{"formula": "V_O–NH complex near the o-Hf0.5Zr0.5O2(100)/a-SiO2 interface", "case": "d = 0.3 Å from interface 1, in the o-Hf0.5Zr0.5O2 region", "xc": "hybrid DFT (HSE06)", "remark": "one site in one model; a metastable level; the passivant doesn't stay bonded at the defect; a nearby site is lower; a lower state of another sort isn't counted; includes a wider rearrangement of the stack; its depth differs with its charge; this method missed its lab check", "position of the +3/+2 level above the valence-band top of orthorhombic Hf0.5Zr0.5O2 [eV]": 2.22}
{"formula": "antipolar orthorhombic (Pbca) ZrO2 doped with 6.25 cat.% Mg, charge-compensated by oxygen vacancies on 3.12% of the O sites", "case": "Zr30Mg2O62 SQS supercell, one configuration, matched to the polar phase's (001) plane at +2% biaxial strain, own lowest-energy orientation", "xc": "r2SCAN+rVV10", "remark": "not checked against measurements", "pseudocubic short-axis length [Å]": 4.961, "middle pseudocubic lattice parameter [Å]": 5.168, "pseudocubic long-axis length [Å]": 5.344}
{"formula": "PtAl2", "sg": "Fm-3m", "case": "V migration by the vacancy mechanism, on Al's site, paired with a vacancy of Al, rich limits set by the pure elements or spontaneous vacancies, ignoring other compounds", "xc": "DFT (r2SCAN)", "remark": "this method missed its lab check; diffusion in real samples may be far faster", "activation energy of diffusion with equilibrium vacancies, Pt-rich [eV]": 2.10, "activation energy of diffusion with equilibrium vacancies, Al-rich [eV]": 3.55}
{"formula": "β-trisilicon tetranitride", "sg": "#176", "case": "H_{i}–Mg_{Si} center, μ_tot(q = -2) = 1 μB, μ_tot(q = -3) = 0 μB", "xc": "hybrid DFT (HSE06)", "remark": "one charge is never the lowest (negative U); it has rearranged away from the named sites; the pair isn't bound at some charges", "mass-weighted atomic displacement between the relaxed -2 and -3 charge states [amu^½ Å]": 3.03, "ΔR_max between charge states -2 and -3 [Å]": 0.74}
{"formula": "non-crystalline Ga-Zn oxide of metal composition Ga:Zn = 1:1", "case": "O atom (bonded to 1 Ga and 2 Zn; 3.76 Å from the defect) at interstitial H (charge +1; as a hydroxyl; nearest metals Ga at 2.4 Å, Zn at 2.5 Å, Ga at 2.6 Å, Zn at 3.1 Å and Zn at 3.1 Å)", "xc": "DFT (r2SCAN)", "remark": "not checked against measurements; a learned potential made the glass; includes a lasting rearrangement of the glass; without the cell's charged background, about 0.2 eV higher per unit of positive charge; with the core hole its sign may differ", "O 1s BE shift (initial state only) vs. mean O BE of the defect-free film [eV]": 0.07, "initial-state O 1s core-level shift (CLS) from the same atom's binding energy in the pristine structure [eV]": 0.09}
{"formula": "monoclinic hafnium dioxide", "case": "Zr_{Hf}–Ti_{Hf} center, charge -2, spin 1, about C1 symmetry, nucleus: O with 3 Hf at 2.09 to 2.21 Å and 1 Ti at 2.26 Å, 2.26 Å from the atom with the most spin", "xc": "hybrid DFT (HSE06)", "¹⁷O A_iso [MHz]": 1.29, "¹⁷O dipolar hyperfine coupling T (A∥ = a_iso + 2T) [MHz]": -1.24, "¹⁷O quadrupolar coupling constant C_Q [MHz]": 0.39, "nuclear quadrupole coupling asymmetry η": 0.32, "Voronoi spin population of the atom [electrons]": 0.038, "PAW-sphere p spin population of the atom [electrons]": 0.003}
{"formula": "alpha-Al2O3", "sg": "R-3c", "case": "Ca on Al's site next to Si on Al's site, charge +2, spin 1, about C1 symmetry, nucleus: O with 4 Al at 1.88 to 2.15 Å and 1 O at 2.13 Å, 7.14 Å from the atom with the most spin", "xc": "PBEsol on HSE06 geometries", "¹⁷O A_iso [MHz]": -17.3, "¹⁷O dipolar hyperfine coupling T (A∥ = a_iso + 2T) [MHz]": -31.7, "¹⁷O quadrupolar coupling constant C_Q [MHz]": -6.16, "Voronoi spin population of the atom [electrons]": 0.396}
{"formula": "reaction Rh(C2H4)2Cp(g) + 1/2 CH3OH(g) → Rh(s) + CpH(g) + 2 C2H4(g) + 1/2 HCHO(g)", "xc": "r2SCAN+rVV10//rev-vdW-DF2", "remark": "this method missed its lab check, putting depositions too far uphill", "reaction energy from total electronic energies [eV]": 1.14, "reaction Gibbs energy at 200 °C with all gaseous species at partial pressures of 1 bar [eV]": -0.51, "reaction Gibbs energy at 300 °C with all gaseous species at partial pressures of 1 bar [eV]": -0.82, "reaction Gibbs energy at 400 °C with all gaseous species at partial pressures of 1 bar [eV]": -1.12}
{"formula": "the gas-phase abstraction W((CH3)3CN)2(N(CH3)2)2 + CH3 → W((CH3)3CN)2(CH3NCH2)(N(CH3)2) + CH4", "xc": "transition-state theory with Eckart tunneling on PW6B95-D3(BJ)//ωB97X-D3(BJ)", "remark": "not checked against measurements", "log₁₀ of the second-order rate constant (cm³ molecule⁻¹ s⁻¹) in the infinite-pressure limit at 100 °C": -16.1, "log₁₀ of the second-order rate constant (cm³ molecule⁻¹ s⁻¹) in the infinite-pressure limit at 200 °C": -15.7, "log₁₀ of the second-order rate constant (cm³ molecule⁻¹ s⁻¹) in the infinite-pressure limit at 300 °C": -15.3, "log₁₀ of the second-order rate constant (cm³ molecule⁻¹ s⁻¹) in the infinite-pressure limit at 400 °C": -15.0}
{"formula": "CuAu-I ordered InGaAs2", "sg": "#115", "case": "H_{i}–Si_{In} center, In and Ga in alternate (001) planes (the real alloy is mostly random), charge 0, Cs symmetry, local vibrational mode: the 4th highest of 5", "xc": "DFT (r2SCAN)", "fractional contribution of the defect's silicon atom to the kinetic energy of the mode": 0.81, "kinetic energy distribution (KED) fraction for the more strongly contributing of 2 As atoms located 2.40 Å from the defect Si": 0.09, "kinetic energy distribution (KED) fraction for the more weakly contributing of 2 As atoms located 2.40 Å from the defect Si": 0.08, "polar angle θ of the displacement relative to c (defect Si) [degrees]": 89}
{"formula": "HfZrO4 (hafnium zirconate)", "sg": "#7", "case": "V_{O}–Sc_{Hf} center, ordered phase of the alloy, minimum-energy defect configuration at each q", "xc": "DFT (r2SCAN)", "remark": "not checked against measurements", "lowest principal elastic dipole moment at charge -1 and E_F = E_v (positive sign: defect expands the lattice) [eV]": -3.9, "P_2 (principal elastic dipole components ordered P_1 ≤ P_2 ≤ P_3, positive = expansive), q = -1, E_F = E_VBM [eV]": -3.0, "highest elastic dipole principal value for the defect with charge -1, Fermi level at the top of the valence band (expansion positive) [eV]": 2.1}
{"formula": "the reaction Ti(N(CH3)2)3(Cp)* + H* → Ti(N(CH3)2)3* + CpH* on Si/Ti-terminated C54-TiSi2(131) (axes a < b < c)", "xc": "RPBE//rev-vdW-DF2", "remark": "this method puts whole depositions too far uphill; an adsorbate's ring lies on the surface, and has nearly left its metal", "Δ_rE for separately adsorbed species [eV]": -1.76}
{"formula": "surface reaction MoF5(ads) + SiI3(ads) → MoF4(ads) + SiFI3(ads) on Si-terminated Mo5Si3(110)", "xc": "harmonic transition-state theory on rev-vdW-DF2", "remark": "this method missed its lab check on barriers", "log10 of the forward reaction rate per site in s⁻¹ at unit coverages and 200 °C": 3.1, "log10 of the forward reaction rate per site in s⁻¹ at unit coverages and 300 °C": 5.0, "log10 of the forward reaction rate per site in s⁻¹ at unit coverages and 400 °C": 6.4}
{"formula": "an adatom of Al on the Se face on free-standing monolayer WSSe (Janus 2H)", "xc": "hybrid DFT (HSE06)", "remark": "the spin is unsure; such sites, shapes and spins missed their lab check", "spin magnetic moment per supercell, charge state -1 [μB]": 0.0}
{"formula": "aqueous oxidation of the Si-Si bond of SiH(OSiH3)(SiH3)-SiH3 (a cluster model of silicon's native oxide) by peracetic acid with HF", "case": "3 extra explicit H2O, preassociated etchant at 1 mol/L, multistep oxidation", "xc": "LC-ωPBE-D3(BJ)/SMD//B3LYP-D4", "remark": "this method missed its lab check; the change with temperature is unreliable", "log10(k_Eyring/s⁻¹) per bond at 80 °C with 1 mol/L pre-associated etchant": -4.5}
{"formula": "gaseous YCl2(OSiMe3)", "case": "name: dichloro(trimethylsiloxo)yttrium", "xc": "ωB97X-D3(BJ)", "Hirshfeld partial charge on yttrium [e]": 0.93, "charge on each chlorine atom by Hirshfeld partitioning [e]": -0.32, "Hirshfeld charge on the trimethylsiloxo ligand [e]": -0.28}
{"formula": "non-crystalline In-Ga oxide of metal composition In:Ga = 3:1", "case": "O atom (bonded to 2 In and 1 Ga; 3.72 Å from the defect) at interstitial H (charge +1; as a hydroxyl; nearest metals Ga at 2.5 Å, In at 2.5 Å, In at 2.6 Å, In at 2.6 Å and In at 3.1 Å)", "xc": "DFT (r2SCAN)", "remark": "not checked against measurements; a learned potential made the glass; without the cell's charged background, about 0.2 eV higher per unit of positive charge; with the core hole its sign may differ", "O 1s BE shift (initial state only) vs. mean O BE of the defect-free film [eV]": -0.21, "initial-state O 1s core-level shift (CLS) from the same atom's binding energy in the pristine structure [eV]": 0.04}
{"formula": "aqueous-phase silicon–carbon bond oxidation of Si(OSiH3)2(OH)-CH3 (a model cluster for a low-dielectric-constant organosilicate) with H2O2 as the oxidant", "case": "3 additional explicit water molecules, 1 M etchant, stepwise oxidation", "xc": "LC-ωPBE-D3(BJ)/SMD//B3LYP-D4", "remark": "this method missed its lab check; in ωB97M-V/SMD it lies below a neighboring minimum, so is no barrier from that side", "G(TS1) − ΣG(isolated reactants) at 25 °C (Si–O bond formation and 2 H transfers) [kJ/mol]": 98.9}
{"formula": "non-crystalline In-Ga oxide of metal composition In:Ga = 1:5", "case": "O atom (neighbours Ga at 1.82 Å (which has 4 O), Ga at 1.86 Å (5 O), Ga at 2.10 Å (5 O); 2.21 Å from the defect) at an O vacancy (charge +2; the missing O was bonded to 3 Ga; nearest metals Ga at 2.0 Å, Ga at 2.0 Å, Ga at 2.3 Å, Ga at 2.8 Å and Ga at 3.0 Å)", "xc": "DFT (r2SCAN)", "remark": "such values missed their lab check; a learned potential made the glass", "electric quadrupole coupling constant C_Q of the O-17 nucleus [MHz]": 5.39, "asymmetry parameter of the nuclear quadrupole interaction": 0.56}
{"formula": "AlN(0001), with NH2 on three in four of the top Al atoms and NH3 on the rest", "case": "recoil ejection of NH2 from the surface, kick along the outward normal to the group NH2 as a whole, which has 1 N-Al bond to the surface and whose N lies 0.57 Å below the highest atom, 1.00 nm² cell at 0 K, one trajectory after a recoil of 5.31 eV", "xc": "r2SCAN molecular dynamics", "E_k of NH2 normal to the surface (t = 75.41 fs) [eV]": 0.75, "E_k of NH2 normal to the surface (t = 93.41 fs) [eV]": 0.62}
{"formula": "aqueous cleavage of the Si-N bond of Si(OPO(OH)2)(OH)2-NHSiH3 (a cluster model of nitride in phosphoric acid) by HO2⁻ (keeping its O-O bond)", "case": "associative pathway, 3 additional explicit waters, etchant concentration 1 mol/L", "xc": "ωB97M-V/SMD//B3LYP-D4", "remark": "this method missed its lab check", "free energy of the pre-reaction complex with respect to the isolated reactants at 25 °C [kJ/mol]": -90.6, "G(TS1) − ΣG(isolated reactants) at 25 °C (Si–O bond formation and 2 H transfers) [kJ/mol]": -34.4, "Gibbs free energy of the intermediate (adduct) relative to the separated reactants at 25 °C [kJ/mol]": -77.8, "ΔG_TS2 relative to the free reactants (Si-N breaking, T = 25 °C) [kJ/mol]": -64.2, "Gibbs free energy of the product complex relative to the separated reactants at 25 °C [kJ/mol]": -100.7}
{"formula": "initially bare MgO(100), with O replaced by 2 F at 0.7 per nm²", "case": "recoil ejection of MgF from the surface, kick along the outward surface normal applied to MgF as a unit, bridging ligands included, 4 Mg-O, 1 Mg-F and 1 F-Mg surface bonds, Mg 1.41 Å beneath the topmost atom, 1.41 nm² supercell, T = 0 K", "xc": "r2SCAN molecular dynamics", "remark": "not checked against measurements", "est. post-escape outward K.E. of MgF (recoil energy 11.98 eV) [eV]": 0.59, "est. post-escape outward K.E. of MgF (recoil energy 13.12 eV) [eV]": 1.83}
{"formula": "amorphous indium gallium zinc oxide with an atomic ratio of In:Ga:Zn = 2:1:2", "case": "Zn atom (with a share of the trapped electrons; neighbours O at 1.89, 1.89 and 1.93 Å; nearest metal Zn at 2.85 Å; 2.54 Å from the defect) at an O vacancy (charge 0; the missing O was bonded to 1 In and 3 Zn; nearest metals Zn at 1.5 Å, In at 1.9 Å, Zn at 2.3 Å, Zn at 2.5 Å and Zn at 3.7 Å)", "xc": "DFT (r2SCAN)", "remark": "a learned potential made the glass", "additional s electron count in the atom's sphere compared with its defect-free value": 0.07}
{"formula": "layered hexagonal (held flat) GaN with Li on 2.08% of the cation sites and Si on 4.17% of the cation sites", "case": "stress-free, one quasi-random Ga45Si2LiN48 cell", "xc": "r2SCAN+rVV10", "remark": "not checked against measurements", "a-axis lattice constant [Å]": 3.292, "c lattice parameter [Å]": 4.677}
{"formula": "hydroxylated m-ZrO2(-111) at a bridging OH coverage of 4.5 nm⁻²", "case": "Cl atom (bonded to Ta, and to Zr of the surface) of intact adsorbed TaCl5, adsorbate coverage of 0.75 per nm²", "xc": "r2SCAN ΔSCF on r2SCAN+rVV10 geometries", "remark": "not checked against measurements; a bond of the surface opens", "core-level Cl 2p3/2 binding-energy shift relative to Cl bonded to Ta in gaseous TaCl5, a mean over 5 such atoms [eV]": -2.56, "ΔE_IS(Cl 2p3/2) relative to Cl bonded to Ta in gaseous TaCl5, averaged over 5 such Cl atoms [eV]": -1.50, "final-state effect on the Cl 2p3/2 BE shift, referenced to Cl bonded to Ta in the gas-phase TaCl5 molecule (average of 5 such atoms) [eV]": -1.06}
{"formula": "a single Sb adatom at a B step (with a triangular microfacet) of Hf(0001)", "xc": "RPBE", "step attachment energy at the ascending step edge, relative to the terrace (negative if bound to the step) [eV]": -0.605}
{"formula": "O vacancy near the interface of SiO2 on a Si0.75Ge0.25(001) layer strained to the Si lattice", "case": "2.0 Å into the amorphous SiO2 from interface 1, total charge 0, reaction: Si-Si + HCl → Si-Cl + H-Si", "xc": "RPBE + transition-state theory with a kT/h prefactor", "remark": "one path at one site in one model; may include a change elsewhere in the stack; not checked against measurements", "common logarithm of the forward rate coefficient in s⁻¹, with zero-point correction, at 125 °C": 1.1, "common logarithm of the forward rate coefficient in s⁻¹, with zero-point correction, at 400 °C": 6.1, "base-10 logarithm of the reverse rate constant (s⁻¹) including zero-point energy at 125 °C": -9.6, "base-10 logarithm of the reverse rate constant (s⁻¹) including zero-point energy at 400 °C": -0.2}
{"formula": "anatase titania", "case": "Co_{Ti} defect, charge +1, spin 1, about Cs symmetry, nucleus: Ti with 6 O at 1.93 to 1.97 Å, 3.72 Å from the atom with the most spin", "xc": "PBEsol on HSE06 geometries", "remark": "not checked against measurements; a lower, rearranged state exists; another electronic state than HSE06's", "⁴⁷Ti quadrupolar coupling constant [MHz]": 10.7}
{"formula": "amorphous In-Ga oxide (In:Ga = 1:1)", "case": "O atom (bonded to 2 In and 2 Ga; 2.91 Å from the defect) at interstitial H (charge +1; as a hydroxyl; nearest metals Ga at 2.5 Å, In at 2.6 Å, In at 2.9 Å, Ga at 3.1 Å and Ga at 3.2 Å)", "xc": "LAK on r2SCAN geometries", "remark": "such values missed their lab check; a learned potential made the glass; the sign means little, as η is near 1", "electric quadrupole coupling constant C_Q of the O-17 nucleus [MHz]": -2.25}
{"formula": "SnS-structured monolayer SiGeSeTe with Si and Se uppermost and Ge and Te lowermost", "case": "in a form that is relaxed from a start with the two planes slid opposite ways, and the metals close together between the chalcogens, on the polar form's lattice", "xc": "DFT (PBEsol)", "remark": "not checked against measurements; the gap closes away from the polar form, so it's sensitive to the k-mesh; the gap closes, so it's sensitive to the k-mesh", "energy relative to the polar phase [meV per 4-atom cell]": -325.42}
{"formula": "non-crystalline Ga-Zn oxide of metal composition Ga:Zn = 1:2", "case": "O atom (of a hydroxyl; neighbours Ga at 1.90 Å (which has 4 O), Zn at 2.04 Å (4 O), Zn at 2.26 Å (5 O); H at 1.011 Å; 1.01 Å from the defect) at interstitial H (charge +1; as a hydroxyl; nearest metals Zn at 2.3 Å, Zn at 2.5 Å, Ga at 2.6 Å, Zn at 2.8 Å and Zn at 2.9 Å)", "xc": "LAK ΔSCF on r2SCAN geometries", "remark": "a learned potential made the glass; without the cell's charged background, about 0.2 eV higher per unit of positive charge", "O 1s binding energy relative to the average for oxygen in the defect-free film [eV]": 1.18}
{"formula": "Ir self-diffusion along the Σ11 (113)[1-10] symmetric tilt grain boundary in fcc Ir", "xc": "DFT (PBEsol)", "remark": "the same calculation in r2SCAN missed its lab check", "activation energy for diffusion along [1-10] (including any defect formation energy) [eV]": 2.83, "activation energy for diffusion along [33-2] (including any defect formation energy) [eV]": 4.16, "activation energy in the easiest direction minus the bulk value [eV]": -1.88}